At the rev-vdW-DF2 level, the reaction RuHCl(CO)₃* + H* → RuCl(CO)₃* + H₂* on the Al/Ru-terminated RuAl(110) surface (remark: this method missed its lab check; only an estimate, as no saddle converged) shows an activation energy relative to the separately adsorbed reactants of 1.38 eV.

According to GGA-PBEsol, a single Au adatom on 3%-biaxially-tensile-strained monolayer WSe₂ (remark: the same calculation in r2SCAN+rVV10 missed its lab check on metal adatoms) has an adatom binding energy relative to the free atom (negative = bound) of -1.039 eV.

At the transition-state theory with Eckart tunneling on ωB97M-V//ωB97X-D3(BJ) level, the protonolysis reaction SiF₃OH(g) + H₂O(g) → SiF₂(OH)₂(g) + HF(g) (remark: this method missed its lab check on rates) shows a log10 of the per-collision reaction probability at 100 °C in the high-pressure limit of -17.7, a log10 of the per-collision reaction probability at 200 °C in the high-pressure limit of -15.1, a log10 of the per-collision reaction probability at 300 °C in the high-pressure limit of -13.3 and a log10 of the per-collision reaction probability at 400 °C in the high-pressure limit of -12.0.

According to rev-vdW-DF2//r²SCAN+rVV10, the reaction O(g) → O(surface) on 4H-SiC(112̄0) with 22.4 O per nm² adsorbed onto the initially bare surface (1.07 nm² cell) (remark: r2SCAN+rVV10 missed its lab check on metals; a lower structure may exist; a rebuilt layer, which a real surface needn't reach) has a mean energy of reaction for building up this coverage from zero of -6.59 eV.

According to r²SCAN on HSE06 geometries, La on Zr's site next to a vacancy of O in HfZrO4 (space group Pc) (polar orthorhombic phase, Hf and Zr in alternate (001) planes, charge 0, spin 1/2, on the O site with 1 Hf and 2 Zr at a mean 2.11 Å, about C1 symmetry, nucleus: La with 7 O at 2.30 to 2.81 Å, part of the defect, 3.71 Å from the atom with the most spin) has a spin-up minus spin-down electron count in the atom's Voronoi cell of 0.200 electrons.

According to B3LYP-D4/C-PCM, the intermediate in the aqueous oxidation of the Ge-Si bond of GeH(SiH3)2-SiH3 (a cluster model of SiGe) by ClO⁻ (3 further explicit waters, etchant at 1 mol/L, multistep oxidation; at this point: with the bond whole) has a length of the Ge–Si bond to the leaving group of 2.424 Å.

According to rev-vdW-DF2, the reaction Ru(Me-amd)2(CO)2* → Ru(Me-amd)2(CO)* + CO* on Ru(0001) precovered with 5.7 CO per nm² (1.59 nm² cell, Me-amd: N,N'-dimethylacetamidinate) (remark: this method missed its lab check on clean surfaces' barriers) has an energy barrier for the surface reaction from the adsorbed initial state of 0.36 eV and an E_TS − E(gas-phase reactant) of -4.19 eV.

According to HSE06 (partly with r²SCAN force constants) + T-matrix and Boltzmann transport, substitutional Ti on the In site in indium(III) nitride (charge +1, no free-carrier scattering, averaged over directions) (remark: the same calculation in r2SCAN missed its lab check on dopants that give free carriers; the defect's scattering is probably a little low; from a small supercell, whose images affect the defect strongly) has a critical defect concentration for a 10% drop in κ_L at 300 K of 6.6e+18 per cm³ and a critical defect concentration for a 50% drop in κ_L at 300 K of 1.5e+20 per cm³.

At the r²SCAN on HSE06 geometries level, N on O's site next to interstitial H in theta-Al2O3 (space group C2/m) (charge -1, spin 1/2, on the O site with 3 Al at a mean 1.83 Å, about Cs symmetry, nucleus: Al with 6 O at 1.78 to 2.03 Å, 4.69 Å from the atom with the most spin) (remark: this charge is never the stable one) shows an e²qQ/h of ²⁷Al of -8.37 MHz and a spin-up minus spin-down electron count in the atom's Voronoi cell of 0.013 electrons.

At the rev-vdW-DF2//r²SCAN+rVV10 level, the reaction Zr* + 4 F* + 2 CH3OH(g) → ZrF2(OCH3)2(g) + 2 HF(g) at the added Zr atom (originally bonded to 6 F) on β-ZrF4(100) with one added ZrF4 unit (1.54 nm² cell) (remark: r2SCAN+rVV10 missed its lab check on which materials etch) shows an overall reaction energy, normalised to the number of atoms removed of 2.11 eV.

At the RPBE//rev-vdW-DF2 level, the elementary step Mo((CH₃)₃CN)2(N(CH₃)₂)2(ads) → Mo((CH₃)₃CN)(N(CH₃)₂)2(ads) + (CH₃)₃CN(ads) on CH₃-precovered Mo(110) (5.7 CH₃ nm⁻²) (1.75 nm² cell) (remark: getting through the layer probably has a higher barrier; it binds differently on the clean surface) shows a TS energy shift, covered minus clean surface, gas-referenced of 5.24 eV.

According to r²SCAN, Sb on B's site in cubic BAs (space group F-43m) (net spin 1 μB at charge +1 and 0 μB at charge 0) (remark: such values missed their lab check) has a relaxation energy in charge state +1, from the equilibrium geometry of charge state 0 of 0.17 eV, an electron–phonon coupling strength (Huang–Rhys factor) in charge state +1, from the geometry of charge state 0 of 15, a ħω_eff, charge state q = +1, along the +1/0 configuration coordinate of 11 meV, a relaxation energy in charge state 0, from the equilibrium geometry of charge state +1 of 0.05 eV, an electron–phonon coupling strength (Huang–Rhys factor) in charge state 0, from the geometry of charge state +1 of 6.4 and a ħω_eff, charge state q = 0, along the +1/0 configuration coordinate of 8 meV.